Simulation summary

Compound & Symmetry & System & Functional & Remark & Defect formation enthalpy ΔH$_f$ [eV] \\
\hline
LaZrNi2Ge2 & P-3m1 & neutral Ge vacancy, 24-atom cell, from the pure elements & r2SCAN & - & 3.2 \\
tetragonal YAl$_6$ & P4/nbm, tetragonal & neutral interstitial yttrium ($\mathrm{Y_{i}}$), Al-rich environment, 28 atoms per supercell & GAM & doubtful: it includes the strain energy of another functional's geometry & -2.5 \\